First-principles data

Within r2SCAN meta-GGA, Y2Rh5Zn2Sb in P4/mbm, No. 127 is found to have a mean Bader charge (Y) of 1.75 e, a mean Bader charge (Rh) of -0.78 e, a mean Bader charge (Zn) of 0.06 e and a mean Bader charge (Sb) of 0.26 e.

Within r2SCAN meta-GGA, PdPtAl2 in P2_1, No. 4 is found to have a mean Bader charge (Pd) of -1.59 e, a mean Bader charge (Pt) of -2.48 e and a mean Bader charge (Al) of 2.03 e.

CsNa2Cl3·2H2O in C2/c, No. 15 was studied in r2SCAN meta-GGA, where its mean Bader charge (Cs) equals 0.87 e, its mean Bader charge (Na) equals 0.89 e, its mean Bader charge (O) equals -1.27 e, its mean Bader charge (H) equals 0.60 e and its mean Bader charge (Cl) equals -0.84 e.

Within r2SCAN+rVV10, Cs2La2CeSe6 in C2/m is found to have a mean Bader charge (Cs) of 0.80 e, a mean Bader charge (La) of 1.85 e, a mean Bader charge (Ce) of 1.87 e and a mean Bader charge (Se) of -1.20 e.

Within r2SCAN+rVV10, C11H16Cl2CuN4 in P-1, No. 2 is found to have a mean Bader charge (N) of -0.83 e, a mean Bader charge (H) of 0.11 e, a mean Bader charge (Cu) of 1.06 e, a mean Bader charge (C) of 0.17 e and a mean Bader charge (Cl) of -0.65 e.

Within r2SCAN meta-GGA, CePdSb2 in P4/nmm is found to have a mean Bader charge (Ce) of 1.51 e, a mean Bader charge (Pd) of -0.59 e and a mean Bader charge (Sb) of -0.46 e.

Zr6IrAu in I4/mmm, No. 139 was studied in r2SCAN meta-GGA, where its mean Bader charge (Zr) equals 0.64 e, its mean Bader charge (Ir) equals -2.04 e and its mean Bader charge (Au) equals -1.58 e.

Within r2SCAN meta-GGA, Ba2Cu7Al12 in P-6 is found to have a mean Bader charge (Ba) of 1.09 e, a mean Bader charge (Cu) of -2.04 e and a mean Bader charge (Al) of 1.01 e.

Within r2SCAN meta-GGA, Ir6GaAl5 in Cmmm is found to have a mean Bader charge (Ir) of -2.05 e, a mean Bader charge (Ga) of 0.89 e and a mean Bader charge (Al) of 2.29 e.

Within r2SCAN meta-GGA, LiH3F4 in R-3c is found to have a mean Bader charge (Li) of 0.93 e, a mean Bader charge (H) of 0.75 e and a mean Bader charge (F) of -0.80 e.

C8H12BGaIN4S2 in C2/m, No. 12 was studied in r2SCAN+rVV10, where its mean Bader charge (I) equals -0.51 e.

Within r2SCAN meta-GGA, Sc2CoNiIn4 in Amm2, No. 38 is found to have a mean Bader charge (Sc) of 1.52 e, a mean Bader charge (Co) of -0.88 e, a mean Bader charge (Ni) of -0.95 e and a mean Bader charge (In) of -0.30 e.

Within r2SCAN meta-GGA, M'-DyTaO4 is found to have a mean Bader charge (Dy) of 2.26 e, a mean Bader charge (Ta) of 2.97 e and a mean Bader charge (O) of -1.31 e.

MgAl2(AsO4)2(OH)2·8H2O in P-1 was studied in r2SCAN meta-GGA, where its mean Bader charge (Mg) equals 1.78 e, its mean Bader charge (Al) equals 2.61 e, its mean Bader charge (H) equals 0.63 e, its mean Bader charge (As) equals 2.86 e and its mean Bader charge (O) equals -1.34 e.

Within r2SCAN+rVV10, RbLaCdSe3 in Cmcm, No. 63 is found to have a mean Bader charge (Rb) of 0.82 e, a mean Bader charge (La) of 1.85 e, a mean Bader charge (Cd) of 0.64 e and a mean Bader charge (Se) of -1.10 e.

Within r2SCAN meta-GGA, SrIrPdGa2 in P4/nmm, No. 129 is found to have a mean Bader charge (Sr) of 1.42 e, a mean Bader charge (Ir) of -1.44 e, a mean Bader charge (Pd) of -0.71 e and a mean Bader charge (Ga) of 0.37 e.

Within r2SCAN+rVV10, Li3TlTiSe4 in P-43m, No. 215 is found to have a mean Bader charge (Li) of 0.89 e, a mean Bader charge (Tl) of 0.64 e, a mean Bader charge (Ti) of 1.63 e and a mean Bader charge (Se) of -1.23 e.

Within r2SCAN meta-GGA, Y5CSe4 in I4/mmm, No. 139 is found to have a mean Bader charge (Y) of 1.73 e, a mean Bader charge (C) of -2.32 e and a mean Bader charge (Se) of -1.58 e.

Within r2SCAN meta-GGA, Sc2Fe2B2C in C2/m, No. 12 is found to have a mean Bader charge (Sc) of 1.68 e, a mean Bader charge (Fe) of -0.01 e, a mean Bader charge (B) of -0.92 e and a mean Bader charge (C) of -1.50 e.

AmBrCl in Pnma was studied in r2SCAN+rVV10, where its mean Bader charge (Am) equals 1.53 e, its mean Bader charge (Br) equals -0.75 e and its mean Bader charge (Cl) equals -0.78 e.

Within r2SCAN+rVV10, Cs2RbSn2Br7 in I4/mmm, No. 139 is found to have a mean Bader charge (Cs) of 0.87 e, a mean Bader charge (Rb) of 0.90 e, a mean Bader charge (Sn) of 1.17 e and a mean Bader charge (Br) of -0.71 e.

Within r2SCAN meta-GGA, Rh3InC in Pm-3m, No. 221 is found to have a mean Bader charge (Rh) of -0.03 e, a mean Bader charge (In) of 0.83 e and a mean Bader charge (C) of -0.74 e.

CdP2O6 in C2/c, No. 15 was studied in r2SCAN meta-GGA, where its mean Bader charge (Cd) equals 1.49 e, its mean Bader charge (P) equals 3.88 e and its mean Bader charge (O) equals -1.54 e.

Within r2SCAN meta-GGA, SrRu4Sb12 in Im-3, No. 204 is found to have a mean Bader charge (Sr) of 1.44 e, a mean Bader charge (Ru) of -0.53 e and a mean Bader charge (Sb) of 0.06 e.